NbAg3Au [Cm] was studied in optB88-vdW (remark: doubtful: it includes the strain energy of another functional's geometry), where its ΔE_mix vs. I4/m NbAu4 and I4/m NbAg4 equals -40.41 meV/atom.